Calculated properties

gaseous SiCl(NMe2), name: chloro(dimethylamido)silicon by binary-encounter-Bethe (BEB) theory on G0W0 levels//ωB97X-D3(BJ) (remark: not checked against measurements) -> electron-impact total ionization cross section (TICS) at 10 eV 0.185 Å², electron-impact total ionization cross section (TICS) at 12 eV 0.909 Å², electron-impact total ionization cross section (TICS) at 15 eV 2.69 Å², electron-impact total ionization cross section (TICS) at 20 eV 6.22 Å², electron-impact total ionization cross section (TICS) at 30 eV 11.1 Å², electron-impact total ionization cross section (TICS) at 50 eV 14.7 Å²
gaseous GaHI2, name: hydridodiiodogallium by binary-encounter-Bethe (BEB) theory on G0W0 levels//ωB97X-D3(BJ) (remark: not checked against measurements) -> electron-impact total ionization cross section (TICS) at 10 eV 0.0393 Å², electron-impact total ionization cross section (TICS) at 12 eV 1.51 Å², electron-impact total ionization cross section (TICS) at 15 eV 4.32 Å², electron-impact total ionization cross section (TICS) at 20 eV 7.96 Å², electron-impact total ionization cross section (TICS) at 30 eV 12.0 Å², electron-impact total ionization cross section (TICS) at 50 eV 14.3 Å²
gaseous Ti(MeCp)Cl3, name: trichloro(methylcyclopentadienyl)titanium by binary-encounter-Bethe (BEB) theory on G0W0 levels//ωB97X-D3(BJ) (remark: not checked against measurements) -> electron-impact total ionization cross section (TICS) at 10 eV 0.0916 Å², electron-impact total ionization cross section (TICS) at 12 eV 0.931 Å², electron-impact total ionization cross section (TICS) at 15 eV 4.43 Å², electron-impact total ionization cross section (TICS) at 20 eV 10.9 Å², electron-impact total ionization cross section (TICS) at 30 eV 19.8 Å², electron-impact total ionization cross section (TICS) at 50 eV 26.8 Å²
gaseous Hf(iPr)Cl3, name: trichloro(isopropyl)hafnium by binary-encounter-Bethe (BEB) theory on G0W0 levels//ωB97X-D3(BJ) (remark: not checked against measurements) -> electron-impact total ionization cross section (TICS) at 10 eV 0.0549 Å², electron-impact total ionization cross section (TICS) at 12 eV 0.352 Å², electron-impact total ionization cross section (TICS) at 15 eV 3.09 Å², electron-impact total ionization cross section (TICS) at 20 eV 8.81 Å², electron-impact total ionization cross section (TICS) at 30 eV 16.4 Å², electron-impact total ionization cross section (TICS) at 50 eV 22.2 Å²
gaseous Zr(iPr)(OMe)3, name: isopropyltrimethoxozirconium by binary-encounter-Bethe (BEB) theory on G0W0 levels//ωB97X-D3(BJ) (remark: not checked against measurements) -> electron-impact total ionization cross section (TICS) at 10 eV 0.389 Å², electron-impact total ionization cross section (TICS) at 12 eV 1.57 Å², electron-impact total ionization cross section (TICS) at 15 eV 4.40 Å², electron-impact total ionization cross section (TICS) at 20 eV 10.8 Å², electron-impact total ionization cross section (TICS) at 30 eV 19.9 Å², electron-impact total ionization cross section (TICS) at 50 eV 27.5 Å²
gaseous WCl5(py), name: pentachloro(pyridine)tungsten by binary-encounter-Bethe (BEB) theory on Hartree-Fock orbitals with an ωB97M-V threshold (remark: not checked against measurements; its ionization threshold is unsure) -> electron-impact total ionization cross section (TICS) at 10 eV 0.158 Å², electron-impact total ionization cross section (TICS) at 12 eV 0.563 Å², electron-impact total ionization cross section (TICS) at 15 eV 3.53 Å², electron-impact total ionization cross section (TICS) at 20 eV 10.3 Å², electron-impact total ionization cross section (TICS) at 30 eV 20.1 Å², electron-impact total ionization cross section (TICS) at 50 eV 28.4 Å²
gaseous TiClI, name: chloroiodotitanium by binary-encounter-Bethe (BEB) theory on G0W0 levels//ωB97X-D3(BJ) (remark: not checked against measurements) -> electron-impact total ionization cross section (TICS) at 10 eV 0.0891 Å², electron-impact total ionization cross section (TICS) at 12 eV 1.18 Å², electron-impact total ionization cross section (TICS) at 15 eV 3.67 Å², electron-impact total ionization cross section (TICS) at 20 eV 6.91 Å², electron-impact total ionization cross section (TICS) at 30 eV 10.6 Å², electron-impact total ionization cross section (TICS) at 50 eV 12.8 Å²
gaseous Mg(OH)(OtBu), name: (tert-butoxo)(hydroxo)magnesium by binary-encounter-Bethe (BEB) theory on G0W0 levels//ωB97X-D3(BJ) (remark: not checked against measurements) -> electron-impact total ionization cross section (TICS) at 10 eV 0.0800 Å², electron-impact total ionization cross section (TICS) at 12 eV 0.647 Å², electron-impact total ionization cross section (TICS) at 15 eV 2.57 Å², electron-impact total ionization cross section (TICS) at 20 eV 6.72 Å², electron-impact total ionization cross section (TICS) at 30 eV 12.6 Å², electron-impact total ionization cross section (TICS) at 50 eV 17.4 Å²
gaseous RuCl2(CO), name: carbonyldichlororuthenium by binary-encounter-Bethe (BEB) theory on G0W0 levels//ωB97X-D3(BJ) (remark: not checked against measurements) -> electron-impact total ionization cross section (TICS) at 10 eV 0.0280 Å², electron-impact total ionization cross section (TICS) at 12 eV 0.474 Å², electron-impact total ionization cross section (TICS) at 15 eV 2.48 Å², electron-impact total ionization cross section (TICS) at 20 eV 5.85 Å², electron-impact total ionization cross section (TICS) at 30 eV 10.6 Å², electron-impact total ionization cross section (TICS) at 50 eV 14.4 Å²
gaseous MoMe6, name: hexamethylmolybdenum by binary-encounter-Bethe (BEB) theory on G0W0 levels//ωB97X-D3(BJ) (remark: not checked against measurements) -> electron-impact total ionization cross section (TICS) at 10 eV 0.373 Å², electron-impact total ionization cross section (TICS) at 12 eV 1.72 Å², electron-impact total ionization cross section (TICS) at 15 eV 5.03 Å², electron-impact total ionization cross section (TICS) at 20 eV 11.6 Å², electron-impact total ionization cross section (TICS) at 30 eV 20.2 Å², electron-impact total ionization cross section (TICS) at 50 eV 26.5 Å²
gaseous Bi(OMe)3, name: trimethoxobismuth by binary-encounter-Bethe (BEB) theory on Hartree-Fock orbitals with an ωB97M-V threshold (remark: not checked against measurements) -> electron-impact total ionization cross section (TICS) at 10 eV 0.0536 Å², electron-impact total ionization cross section (TICS) at 12 eV 0.562 Å², electron-impact total ionization cross section (TICS) at 15 eV 2.04 Å²
gaseous TiEtCl2, name: dichloro(ethyl)titanium by binary-encounter-Bethe (BEB) theory on G0W0 levels//ωB97X-D3(BJ) (remark: not checked against measurements) -> electron-impact total ionization cross section (TICS) at 10 eV 0.123 Å², electron-impact total ionization cross section (TICS) at 12 eV 0.535 Å², electron-impact total ionization cross section (TICS) at 15 eV 2.74 Å², electron-impact total ionization cross section (TICS) at 20 eV 6.66 Å², electron-impact total ionization cross section (TICS) at 30 eV 11.9 Å², electron-impact total ionization cross section (TICS) at 50 eV 16.0 Å²